DFT results

formula; symmetry; case; functional; remark; result
the reaction Ta(CH3)3Cl2* → Ta(CH3)2Cl2* + CH3* on Si-terminated TaSi2(10-12) precovered with 11.8 Si per nm²; -; 1.53 nm² cell; harmonic transition-state theory on RPBE//rev-vdW-DF2; "the surface itself rearranges; no saddle, as the path falls straight to the products; may be too fast, as any rise to the separated fragments isn't counted; further bonds break past the saddle; the reactant is unbound in this method, so this means little"; "log10 of the forward rate constant in s⁻¹ (200 °C) 8.5; log10 of the forward rate constant in s⁻¹ (300 °C) 8.9; log10 of the forward rate constant in s⁻¹ (400 °C) 9.1"
monoclinic HfO₂; P2₁/c; vacancy–hydrogen complex (V_O–Hᵢ), 3-coordinate O site, mean O–Hf bond length 2.08 Å, spin-only moments 0 μB (charge +1) and 1 μB (charge 0); HSE06; "one charge is never the lowest (negative U); such values missed their lab check"; "relaxation energy (charge +1, from the geometry of charge 0) 0.96 eV; Huang Rhys factor (charge +1, from the geometry of charge 0) 25; effective phonon energy (charge +1, along the +1/0 configuration coordinate) 32 meV; effective phonon energy (charge 0, along the +1/0 configuration coordinate) 29 meV"
elementary step CHC* → CH* + C* over Ir(111) in the presence of 5.8 preadsorbed N* per nm²; -; slab cell with a surface area of 1.03 nm²; RPBE//rev-vdW-DF2; -; reverse activation barrier from the separately adsorbed products 1.23 eV
InGaAs₂; -; recoiling Ga atom, CuAu-ordered zinc-blende lattice, recoiling atom coordinated by 4 As, 144-atom supercell at 0 K, launched along [-0.41 -1 -0.02] (41° from the nearest bonded neighbour), 1.3 Å impact parameter on the As atom 4.7 Å ahead, one trajectory, recoil energy 24.8 eV; r²SCAN molecular dynamics; -; "potential energy over the perfect crystal's (at 5.39 fs) 0.85 eV; potential energy over the perfect crystal's (at 8.17 fs) 1.91 eV; potential energy over the perfect crystal's (at 12.49 fs) 3.99 eV; potential energy over the perfect crystal's (at 17.05 fs) 5.29 eV; potential energy over the perfect crystal's (at 26.63 fs) 4.46 eV; potential energy over the perfect crystal's (at 38.17 fs) 6.95 eV"
low quartz (SiO₂); -; substitutional iridium on the silicon site (Ir_Si), charge -2, spin 1/2, about C1 symmetry, nucleus: Si with 4 O at 1.58 to 1.65 Å, 2.96 Å from the atom with the most spin; r²SCAN on HSE06 geometries; -; net spin on the atom (in its Voronoi cell) -0.002 electrons
amorphous indium-zinc oxide (5:1 In:Zn); -; "O atom (neighbours Zn at 1.86 Å (which has 4 O), In at 2.03 Å (5 O), In at 2.12 Å (5 O); 2.11 Å from the defect) at an O vacancy (charge +2; the missing O was bonded to 3 In; nearest metals In at 2.1 Å, In at 2.1 Å, In at 2.7 Å, Zn at 3.0 Å and In at 3.8 Å), broadening = 1 eV, energy calibrated to expt. ZnO peak"; LAK with a full core hole on r²SCAN geometries; "not checked against measurements; a learned potential made the glass"; "peak cross-section of the O K-edge absorption (1st of 2 peaks) 1.06 Mb; peak cross-section of the O K-edge absorption (2nd of 2 peaks) 0.68 Mb"
alpha-Bi₂Se₃; -; substitutional germanium on the selenium site (Ge_Se), Wyckoff position 6c, coordinated by 3 Bi at an average distance of 2.85 Å; r²SCAN+rVV10 with HSE06 band edges; "spin-orbit coupling matters here, and is left out; a charge may not be stable; this method missed its lab check"; "transition level above valence band (0/-1) 0.57 eV; transition level below conduction band (0/-1) 0.24 eV; transition level above valence band (-1/-2) 0.67 eV; transition level below conduction band (-1/-2) 0.14 eV"
AlN; -; hafnium–hafnium complex (Hf_Al–Hf_Al), global-minimum configuration found for each charge state; r2SCAN; "the spin is unsure; not checked against measurements"; "lowest principal value of the elastic dipole (positive if it expands the crystal) (charge 0) 15.9 eV; middle principal value of the elastic dipole (positive if it expands the crystal) (charge 0) 23.6 eV; highest principal value of the elastic dipole (positive if it expands the crystal) (charge 0) 31.3 eV"
β-Si₃N₄(0001) with 6.0 NH₂/nm² and 6.0 NH/nm²; -; "band of the bend of CH bonded to two C and Ru (mixed with the C-C stretch of CH bonded to two C and Ru; the 3rd highest in wavenumber of 4 such; 3 modes per cell) at the reacting site after the step N-H* + Ru(EtCp)(dmpd) → N-Ru(EtCp)* + Hdmpd (dmpd = 2,4-dimethylpentadienyl), 1.5 nm² per periodic cell"; r²SCAN+rVV10; "not checked against measurements; the product may have lower forms"; infrared intensity (per cell, field normal to the surface) 13 km/mol
ZnInGaO₄; R3m; substitutional cobalt on the indium site (Co_In); HSE06; this method missed its lab check on levels; "zero phonon line (hole capture at charge -1) 2.05 eV; relaxation energy (hole capture at charge -1) 0.91 eV; mean phonon energy (hole capture at charge -1) 58 meV; lower bound on the Huang Rhys factor (hole capture at charge -1) 15.6; classical barrier to nonradiative capture (hole capture at charge -1) 0.36 eV; emission peak if radiative (hole capture at charge -1) 1.14 eV"
bare (110)-oriented RuAl surface; -; ordered monolayer of the carboxylic acid C11H5F17O2 (R-COOH → RCOO* + ½ H2, R = 1H,1H,2H,2H-perfluorodecyl); r²SCAN+rVV10 on rev-vdW-DF2 geometries; "not checked against measurements; r2SCAN+rVV10's magnetism here may be an artefact; a small difference, which magnifies errors"; "reaction energy per added molecule (on going from 2.28 to 2.66 per nm², negative if favourable) -3.1 eV; reaction energy per added molecule (on going from 2.66 to 3.19 per nm², negative if favourable) -1.7 eV"
amorphous In2O3; -; "O atom (bonded to 3 In; 3.23 Å from the defect) at an O vacancy with one H 2.6 Å away (charge -1; as H on metal; the missing O was bonded to 4 In; the metals nearest to the vacant site are In at 1.8 Å, In at 2.1 Å, In at 2.3 Å, In at 3.0 Å and In at 3.9 Å)"; r2SCAN; "not checked against measurements; a learned potential made the glass; it may ionize in a larger cell; metals trap two of the electrons, and in HSE06 such forms are almost never as stable as charge +1; without the cell's charged background, about 0.2 eV higher per unit of positive charge; with the core hole its sign may differ"; "initial-state O 1s binding-energy shift (relative to its element's mean in the defect-free film) -0.69 eV; initial-state O 1s binding-energy shift (relative to the same atom without the defect) -0.05 eV"
interstitial S in the Pd(111) subsurface; -; most stable subsurface site within 2.15 Å of the surface, 1.7 S per nm²; rev-vdW-DF2; a host atom moved far off its site; "height of S above the clean surface's top atoms -0.37 Å; distance from S to the nearest Pd 2.16 Å; Bader charge of S -0.06 e"
perovskite SrZrO3 with 1 Y for Zr and 1 interstitial H in 8 formula units; -; lowest arrangement found, stress-free, space group P1, pseudocubic axes a ≤ b ≤ c; LDA; "not checked against measurements; includes local shifts around the defects"; "mean polar displacement of Zr along a 0.015 Å; mean polar displacement of Zr along b 0.009 Å; mean polar displacement of Zr along c 0.005 Å"
TiN (100) surface, bare before adsorption, with 2.8 × 10¹⁴ S atoms/cm² adsorbed; -; 0.71 nm² slab cell; r²SCAN+rVV10; "a rebuilt layer, which a real surface needn't reach; from a provisional projection"; "mean S-Ti ICOHP (added S bonded to 1 Ti) -7.02 eV; mean S-Ti bond order ICOBI (added S bonded to 1 Ti) 1.96"
a Si dangling bond (backed by two O and one Si) with added S near the interface of SiO2 on Si0.75Ge0.25(110) strained to Si; -; 1.4 Å into the amorphous SiO2 from interface 1; TASK; "one site in one model; shallow levels aren't counted; a lower structure may be missing; the passivant also bonds to other atoms"; stable charge across the gap of Si0.75Ge0.25 -1 e
4H-SiC; -; boron–sulfur complex (B_C–S_C), 4H polytype, charge 0, spin 1/2, on the hexagonal site of C and the quasi-cubic site of C, about C1 symmetry, nucleus: C with 4 Si at 1.84 to 1.90 Å, 1.84 Å from the atom with the most spin; HSE06; "probably depends on the cell's size; rough, as it's sensitive to the k-mesh"; "principal ¹³C hyperfine value (smallest in size) 27.9 MHz; principal ¹³C hyperfine value (middle in size) 28.3 MHz; principal ¹³C hyperfine value (largest in size) 32.4 MHz; core-polarization part of the isotropic ¹³C hyperfine coupling -0.06 MHz"
an extra Zn atom in borophosphosilicate glass with three B and two P to 14 Si; -; charge 0, mean over cells' lowest sites; HSE06 on r²SCAN geometries; "not checked against measurements; the glass is a bond-switching model"; solution energy (against a free Zn atom) -0.04 eV
Me2NSiH3 on a clean Ru(101̄0) surface; -; coverage 1.09 per nm², reacted: split into SiC2H6N (on Ru) and 3 × H (on Ru), 3 Si-H bonds opened; vdW-DF2; the same calculation in r2SCAN+rVV10 missed its lab check; reactive adsorption energy from the gas (negative if exothermic) -2.50 eV
Cl_i defect in amorphous In-Ga-Zn oxide, cation ratio In:Ga:Zn = 5:1:6; -; avg. over sites; HISS; "a learned potential made the glass; not checked against measurements; a lower hop is often missed; one hop doesn't show how mobile it is"; lowest single-hop barrier (charge -1, Cl moves to another place) 1.59 eV
amorphous gallium-zinc oxide (1:1 Ga:Zn); -; "O atom (bonded to 3 Ga; 3.64 Å from the defect) at interstitial H (charge -1; as a hydroxyl; nearest metals Zn at 2.5 Å, Ga at 2.5 Å, Zn at 2.5 Å, Ga at 2.6 Å and Ga at 3.0 Å)"; LAK on r²SCAN geometries; "such values missed their lab check; a learned potential made the glass; metals trap two of the electrons; includes a lasting rearrangement of the glass"; quadrupole coupling C_Q of ¹⁷O 4.97 MHz
a-HfO₂-coated a-Al₂O₃; -; model's 51 O atoms bonded to three Al in the amorphous Al2O3 in a stack; PBEsol on HSE06 geometries; "atoms' shifts narrowly missed their lab check; one small model of the interface"; "mean initial-state O 1s binding-energy shift (relative to the mean line inside the amorphous Al2O3) 0.01 eV; lowest initial-state O 1s binding-energy shift (relative to the mean line inside the amorphous Al2O3) -0.87 eV; highest initial-state O 1s binding-energy shift (relative to the mean line inside the amorphous Al2O3) 0.81 eV"
GaP; -; nitrogen–oxygen complex (N_P–O_P), charge +1, Cs symmetry, local vibrational mode: the 2nd highest of 6; PBEsol at r²SCAN's lattice; -; harmonic wavenumber (64-site cell, one k-point) 457 cm-1
Si; -; indium–platinum complex (In_Si–Pt_Si), overall spin moment 0 μB when the defect charge is +1, 1 μB when it is 0; HISS; such values missed their lab check; "vertical emission energy if radiative (electron capture at charge +1) 0.76 eV; vertical photoionization energy (electron release from charge 0) 1.10 eV; vertical emission energy if radiative (hole capture at charge 0) 0.32 eV; vertical photoionization energy (hole release from charge +1) 0.66 eV"
Ga₂O₃ in the amorphous phase; -; O atom (bonded to 3 Ga at 1.84 to 1.96 Å), melt-quench model no. 5, without defects; LAK on r²SCAN geometries; "such values missed their lab check; a learned potential made the glass"; quadrupole coupling C_Q of ¹⁷O 5.67 MHz
Cl-terminated Ge(001)-(2×1) except at the reaction site; -; reaction BCl3(g) → BCl2* + Cl* (dissociative adsorption) at the two atoms of one dimer (bare Ge and bare Ge), in-plane supercell area 2.56 nm²; transition-state theory on rev-vdW-DF2//r²SCAN+rVV10; "r2SCAN+rVV10 missed its lab check on barriers; a barrierless path may exist"; "log10 of the rate of crossing the barrier in s⁻¹ (from the gas at 1 Torr, per free site, 300 °C) 3.4; log10 of the rate of crossing the barrier in s⁻¹ (from the gas at 1 Torr, per free site, 400 °C) 3.1; log10 of the rate of crossing the barrier in s⁻¹ (from the gas at 1 Torr, per free site, 500 °C) 2.9; log10 of the rate constant of crossing the barrier in s⁻¹ (from the adsorbed state, 300 °C) 10.3; log10 of the rate constant of crossing the barrier in s⁻¹ (from the adsorbed state, 400 °C) 10.5; log10 of the rate constant of crossing the barrier in s⁻¹ (from the adsorbed state, 500 °C) 10.7"
amorphous gallium-zinc oxide (1:5 Ga:Zn); -; Ga atom (bonded to 4 O at 1.82 to 1.90 Å), melt-quench model no. 7, without defects; r²SCAN with semicore states; "such values missed their lab check; a learned potential made the glass"; quadrupole coupling C_Q of ⁷¹Ga 7.3 MHz
hydroxylated wurtzite ZnO(0001) surface with 5.6 OH per nm² in bridge sites; -; "N atom (in C6H16NSi; bonded to 2 C and Si) of reacted SiH3(NiPr2) (split into C6H16NSi (on O) and H (on Zn)), adsorbate coverage of 0.92 per nm²"; HSE06 ΔSCF on r²SCAN+rVV10 geometries; "not checked against measurements; the slab has an unscreened polarization field; other products may be lower"; core-level N 1s binding-energy shift (relative to N bonded to 2 C and Si in gaseous SiH3(NiPr2)) -2.05 eV
attack by H₂O₂, with retention of its O–O bond, that ruptures the Ge–O bond of a Ge(OH)-OGeOH cluster representing GeO in aqueous medium; -; 3 additional explicit H₂O, etchant at 1 mol L⁻¹, associative reaction path; ωB97M-V/C-PCM//B3LYP-D4; "this method missed its lab check; no saddle was found, so a constrained structure stands in for it"; "Gibbs energy of the first transition state relative to the separated reactants (Ge-O forms, 25 °C) 38.2 kJ/mol; Gibbs energy of the third transition state relative to the separated reactants (Ge-O forms and Ge-O breaks, 25 °C) 27.6 kJ/mol"
amorphous oxide with a metal composition of In:Ga:Zn = 2:1:3; -; "Zn atom (bonded to 3 O; to 4 O without the defect; 2.57 Å from the defect) at an O vacancy holding two H (charge +2; as one H on metal and a hydroxyl; the missing O was bonded to 2 In and 2 Zn; nearest metals In at 2.1 Å, In at 2.2 Å, Zn at 2.6 Å, Zn at 3.1 Å and Zn at 3.2 Å)"; r2SCAN; "such values missed their lab check; a learned potential made the glass"; "quadrupole coupling C_Q of ⁶⁷Zn 43.9 MHz; field-gradient asymmetry η 0.39"
corundum (Al₂O₃); -; chlorine–germanium complex (Cl_O–Ge_Al), global-minimum configuration found for each charge state; HSE06; "the supercell may bias an open shell's anisotropy; not checked against measurements"; "transition level above the valence band top at a hydrostatic volume change of -1.5% (0/-1) 7.093 eV; transition level above the valence band top at a hydrostatic volume change of +1.5% (0/-1) 6.931 eV; transition level above the valence band top at -2% biaxial strain in the (001) plane (0/-1) 7.140 eV; transition level above the valence band top at +2% biaxial strain in the (001) plane (0/-1) 6.647 eV; transition level above the valence band top at -1% strain under uniaxial stress along [100] in the most favourable orientation (0/-1) 7.027 eV; transition level above the valence band top at +1% strain under uniaxial stress along [100] in the most favourable orientation (0/-1) 6.938 eV"
GaN; -; indium–magnesium complex (In_Ga–Mg_Ga), charge -1, Cs symmetry, local vibrational mode: the 3rd highest of 3, in a phonon gap; RPBE at r²SCAN's lattice; its lab check passed, but had no case like this; harmonic wavenumber 357 cm-1